## Ga4TiO8 [C2/m], interstitial P
the study of a defect (r²SCAN, against HSE06's band edges, with one trapped carrier's self-interaction removed) results
defect's formation energy in mid-gap, under the growth that favours it: -1.38 eV
interstitial's formation energy in mid-gap, from its element: -2.03 eV

## ordered Al<sub>2</sub>CSe<sub>0.5</sub>S<sub>0.5</sub> [#82], Ag at the Al position
the study of a defect (r²SCAN, against HSE06's band edges) results
defect's formation energy in mid-gap, under the growth that favours it: 3.90 eV